- gaseous RuO4, 10 Pa in 100 Pa of N2: unimolecular rate theory on ωB97M(2)//PBE0-D3(BJ) (remark: the same calculation in ωB97M-V missed its lab check on main-group rates; faster routes may be missing; the fastest channel needs a change of spin, so may be far slower) log10 of an upper bound on the total one-step unimolecular decomposition rate in s⁻¹ (100 °C) -38.8, log10 of an upper bound on the total one-step unimolecular decomposition rate in s⁻¹ (200 °C) -27.5, log10 of an upper bound on the total one-step unimolecular decomposition rate in s⁻¹ (300 °C) -20.3, log10 of an upper bound on the total one-step unimolecular decomposition rate in s⁻¹ (400 °C) -15.3
- gaseous Br2, 10 Pa in 100 Pa of N2: unimolecular rate theory on r2SCAN-D4//PBE0-D3(BJ) (remark: the same calculation in ωB97M-V missed its lab check on main-group rates) log10 of an upper bound on the total one-step unimolecular decomposition rate in s⁻¹ (100 °C) -19.5, log10 of an upper bound on the total one-step unimolecular decomposition rate in s⁻¹ (200 °C) -14.0, log10 of an upper bound on the total one-step unimolecular decomposition rate in s⁻¹ (300 °C) -10.4, log10 of an upper bound on the total one-step unimolecular decomposition rate in s⁻¹ (400 °C) -7.9